DFT results

Task: estimate the r²SCAN+rVV10 result for Ag2 Ba1 S1 Se3 Ti1 (#1).
Answer: electron occupation of the 4p subshell per selenium atom 4.9, mean energy of the filled selenium 4p states measured from the valence band edge -3.03 eV, electron occupation of the 3p subshell per sulfur atom 4.9 and mean energy of the filled sulfur 3p states measured from the valence band edge -3.51 eV